Computed values

Crystal & Symmetry & Case & Method & Remark & Result \\
\hline
Mn2CoGe & Imm2 & (011) surface, ending in half a plane of Mn over Mn and Co and, on the other side, ending in half a plane of Mn over Ge & r²SCAN & - & avg. surface energy γs 1.61 J/m²; tensile surface stress averaged over both faces and all in-plane directions 2.7 N/m \\
Sr2SnO4 & P42/ncm & - & r²SCAN & - & enthalpy of formation -2.64 eV/atom \\
Ba2Pd3AuSb4(001) & P-4m2 & top layer a half layer of Ba, then Sb & r²SCAN+rVV10 & - & electron work function 2.27 eV \\
CsSb2F7 & C2/c & (010) surface, ending in 2 F over F & r²SCAN & - & average surface stress (fxx + fyy)/2 (positive in tension) 0.1 N/m \\
TbCu4In(110) & F-43m & top layer a half layer of Cu, then TbCu2In & r²SCAN & - & average surface stress (fxx + fyy)/2 (positive in tension) 1.4 N/m \\
BaIr2O6 & P-31m & neutral Ir vacancy, Ir-rich & r²SCAN & - & formation energy before relaxation 7.56 eV; total magnetic moment change ΔM 3.1 μB \\
CoNi5(103) & P4/mmm & top layer CoNi5, then CoNi5 & r²SCAN & - & local moment on the nickel atoms nearest the surface 0.84 μB; local moment on the cobalt atoms nearest the surface 2.03 μB \\
BaSi(PO4)2 & C2/m & Cl on O's site, site 4i at 0.32 0 0.88, in the growth that favours it most & r²SCAN with HSE06 band edges & - & charge-state +1 formation energy (EF at the VB maximum) -1.44 eV; charge-state 0 formation energy (EF at the VB maximum) 3.00 eV; charge-state -1 formation energy (EF at the VB maximum) 6.96 eV \\
SrPdIn4(010) & Cmcm & top layer In, then Sr & r²SCAN & - & electron work function 3.62 eV \\
Ag2SnGeS4 & Pmn21 & point defect Sn_Ag, under the most favorable growth conditions for the defect & r²SCAN with HSE06 band edges & further charges may be stable & defect formation energy with EF halfway between the VBM and CBM 1.03 eV \\
La3Gd5O12(111) & I212121 & top layer 2 O, then O, from the bulk band edges & HSE06 & - & ionisation energy 6.26 eV \\
beta-Si3N4 & P63/m & interstitial O & PBE0 & the host may rearrange around O_i(-2) & metastable (2-/1-) double acceptor level above the valence band 2.80 eV \\